Calculated properties

* As2TeO8 (No. 14): HSE06 calculated energy band gap 3.42 eV
* Re8OsIr (No. 38): r2SCAN calculated energy band gap 0.00 eV
* InSnSbO6 (P42nm): DD-r²SCANH with spin-orbit coupling calculated energy band gap 3.75 eV
* Cu2Ga3AsSe2S2 (No. 119): DD-r²SCANH with spin-orbit coupling calculated energy band gap 1.01 eV
* Ba2IrB (No. 63): optB86b-vdW calculated energy band gap 0.00 eV
* V3SbO10 (No. 85): HSE06 calculated energy band gap 2.34 eV
* sodium trititanate (No. 11): r²SCAN+U calculated energy band gap 3.73 eV [experimental value: optical gap = 3.7 eV (pristine, undoped, UV-vis diffuse reflectance)]
* skutterudite RuSb3: r2SCAN calculated energy band gap 0.00 eV
* TlSn2Br5 (No. 33): HSE06 calculated energy band gap 3.10 eV
* Co2Ga2GeO8 (C2/m), no spin: r²SCAN+U calculated energy band gap 1.76 eV
* Rb2GeBr6 (No. 225): r²SCAN+rVV10 calculated energy band gap 0.87 eV
* TmYO2BrCl (No. 156): r²SCAN+D4 (remark: 4f levels left out) calculated energy band gap 4.13 eV
* Hf3SnO8 (No. 71): r2SCAN calculated energy band gap 3.41 eV
* CaBe2N2 (No. 140): r2SCAN calculated energy band gap 2.93 eV
* K2Ba4Zn5Sn29 (No. 160): HSE06 calculated energy band gap 0.09 eV
* zincblende gallium(III) nitride (No. 216), start: r²SCAN: GW (G0W0 from r²SCAN) calculated energy band gap 3.32 eV [experimental value: band gap = 3.3 eV (cubic)]